DFT results

formula  symmetry  system  method  remark  result
Sc2SiSe  R-3m, No. 166  -  LDA  -  N(E) within ~0.2 eV of EF 0.262 states/eV per atom; average vF 4.794 10⁵ m/s
orthorhombic NiSi  Pnma, No. 62  -3% strain along [001], no Poisson relaxation  r2SCAN  -  N(E) within ~0.2 eV of EF 0.231 states/eV per atom; strain-induced change in total energy 8.634 meV atom⁻¹; axial stress under uniaxial loading (tensile positive) -8.144 GPa
InCu  P63/mmc  -  r2SCAN-L  -  N(E) within ~0.2 eV of EF 0.447 states/eV per atom; average vF 10.24 10⁵ m/s
Pd3Au  I4/mmm, No. 139  ε_biax = -0.75% in the (100) plane  HSE06  -  N(E) within ~0.2 eV of EF 0.954 states/eV per atom; average vF 3.772 10⁵ m/s; strain-induced change in total energy 0.244 meV atom⁻¹; mean in-plane stress (negative in compression) 0.089 GPa
PtCu2Ga  P4/mmm, No. 123  -  PBEsol  -  N(E) within ~0.2 eV of EF 0.421 states/eV per atom; average vF 6.316 10⁵ m/s; polycrystalline shear modulus in the Voigt-Reuss-Hill approximation 57.71 GPa; Hill Young's modulus EH 156.8 GPa; C11 240.9 GPa; C12 174.0 GPa
Co4PtAl5  P4/mmm, No. 123  shear strain of +2.25% between the [110] and [001] directions  HSE12s+SOC  -  N(E) within ~0.2 eV of EF 0.131 states/eV per atom; strain-induced change in total energy 1.999 meV atom⁻¹; shear stress τ 2.872 GPa
Au5Ag  Cmmm, No. 65  +1% [010] uniaxial strain  r2SCAN  -  N(E) within ~0.2 eV of EF 0.263 states/eV per atom; strain-induced change in total energy 0.232 meV atom⁻¹; axial stress under uniaxial loading (tensile positive) 0.530 GPa
WNi3  P6_3/mmc, No. 194  -  HSE06  -  N(E) within ~0.2 eV of EF 0.607 states/eV per atom
Ti3Mo2  I4/mmm, No. 139  -  r2SCAN+D3(BJ)  -  N(E) within ~0.2 eV of EF 1.486 states/eV per atom
CuHf2As3  P-4m2, No. 115  -  HSE06  -  N(E) within ~0.2 eV of EF 0.245 states/eV per atom
HfMo2Si2C5  R3m, No. 160  -  r2SCAN  doubtful: the average over energy may be far from the value at the Fermi level itself, and can even change the other way  N(E) within ~0.2 eV of EF 0.357 states/eV per atom
Hf2V3Rh  R-3m, No. 166  -  LAK  -  N(E) within ~0.2 eV of EF 0.461 states/eV per atom
CaScSe2  P4/mmm, No. 123  keeping the CaYSe2 lattice  SG4  -  N(E) within ~0.2 eV of EF 0.445 states/eV per atom; average vF 5.297 10⁵ m/s
TaRuIrAl  Pmmm, No. 47  -  HSE06  -  N(E) within ~0.2 eV of EF 0.344 states/eV per atom; average vF 5.991 10⁵ m/s
Ti2AlO  P6_3/mmc, No. 194  -  PBEsol  -  N(E) within ~0.2 eV of EF 0.592 states/eV per atom; polycrystalline shear modulus in the Voigt-Reuss-Hill approximation 95.08 GPa; Hill Young's modulus EH 239.2 GPa; C11 272.4 GPa; C12 80.63 GPa; C13 124.2 GPa
W2TiCr3  Amm2, No. 38  -  PBEsol  -  N(E) within ~0.2 eV of EF 0.540 states/eV per atom; polycrystalline shear modulus in the Voigt-Reuss-Hill approximation 103.9 GPa; Hill Young's modulus EH 274.4 GPa; ν_VRH 0.320; speed of sound (longitudinal, polycrystalline) 5.754 km/s; polycrystalline transverse sound velocity 2.961 km/s
HfWNbC3  I4mm, No. 107  -  LDA  -  N(E) within ~0.2 eV of EF 0.385 states/eV per atom
SrZn2Al2  I4/mmm, No. 139  keeping the LaZn2Al2 lattice  PBEsol  -  N(E) within ~0.2 eV of EF 0.354 states/eV per atom; isotropically averaged Drude plasma energy 6.066 eV; bare in-plane plasma frequency ωp,ab 6.173 eV; ħω_p,c 5.846 eV; orientation-averaged ρλ product 12.25 10⁻¹⁶ Ω m²; resistivity–mean free path product in the basal plane 11.73 10⁻¹⁶ Ω m²
PdAg4Sn  C2/m, No. 12  -  PBEsol  -  N(E) within ~0.2 eV of EF 0.320 states/eV per atom; polycrystalline shear modulus in the Voigt-Reuss-Hill approximation 30.09 GPa; Hill Young's modulus EH 83.33 GPa; ν_VRH 0.385; speed of sound (longitudinal, polycrystalline) 3.887 km/s; polycrystalline transverse sound velocity 1.682 km/s
orthorhombic Cu2GeSe3  Imm2, No. 44  -  vdW-DF2  -  N(E) within ~0.2 eV of EF 0.265 states/eV per atom
Pd8Te  I4/mmm, No. 139  +2% strain along [001], no Poisson relaxation  optB88-vdW  -  N(E) within ~0.2 eV of EF 1.076 states/eV per atom
Mo2IrSi3  P4/mmm, No. 123  ε_biax = +1% in the (110) plane  PBEsol  -  N(E) within ~0.2 eV of EF 0.625 states/eV per atom; strain-induced change in total energy 2.818 meV atom⁻¹; mean in-plane stress (negative in compression) 3.272 GPa
ZrSi2  Cmmm  -  HSE06  -  N(E) within ~0.2 eV of EF 0.253 states/eV per atom
PtNiTe4  P2/m, No. 10  -  r2SCAN+rVV10  -  N(E) within ~0.2 eV of EF 0.474 states/eV per atom